Computed values

r²SCAN gives an In atom (bonded to 5 O at 2.06 to 2.31 Å) (the lower in coupling of 2 such) in amorphous In-Ga-Zn oxide (In:Ga:Zn = 4:1:1) (defect-free, quenched sample 5) (remark: such values missed their lab check, which had only other elements; a learned potential made the glass) a quadrupole coupling C_Q of ¹¹⁵In of -227 MHz and a field-gradient asymmetry η of 0.57.
LAK on r²SCAN geometries gives an In atom (bonded to 6 O; to 5 O without the defect; 3.57 Å from the defect) at an O vacancy holding two H (charge 0; as two H on metals; the missing O was bonded to 1 In, 1 Ga and 1 Zn; nearest metals Ga at 1.7 Å, Zn at 2.1 Å, In at 2.2 Å, Zn at 3.4 Å and Ga at 3.5 Å) in amorphous In-Ga-Zn oxide (In:Ga:Zn = 2:1:2) (remark: such values missed their lab check, which had only other elements; a learned potential made the glass) a quadrupole coupling C_Q of ¹¹⁵In of 195 MHz.
r²SCAN gives an In atom (bonded to 6 O at 2.07 to 2.43 Å) in amorphous In-Ga-Zn oxide (In:Ga:Zn = 2:3:1) (defect-free, quenched sample 6) (remark: such values missed their lab check, which had only other elements; a learned potential made the glass) a quadrupole coupling C_Q of ¹¹⁵In of -305 MHz and a field-gradient asymmetry η of 0.24.
r²SCAN gives an In atom (bonded to 6 O at 2.11 to 2.33 Å) in amorphous ternary oxide containing indium and zinc in a mole ratio of 2 to 1 (defect-free, quenched sample 4) (remark: such values missed their lab check, which had only other elements; a learned potential made the glass) a quadrupole coupling C_Q of ¹¹⁵In of 84 MHz and a field-gradient asymmetry η of 0.18.